Compound  Space group  Case  Theory  Remark  Step-step repulsion coefficient A (in an energy per length of A/w² for terraces of width w) [meV Å]
Ti  P63/mmc  open step along [1-100] on the (0001) surface, unreconstructed, one layer high  RPBE on rescaled PBEsol geometries  not checked against measurements; fitted to a few narrow terraces  300
Ir  Fm-3m  step edge parallel to [1-10] between (110) terraces, no reconstruction, monolayer-high  LDA on rescaled PBEsol geometries  not checked against measurements; not converged with the slab's thickness or the k-mesh; the unreconstructed terrace may be unstable against steps; not resolved from the numerical error  341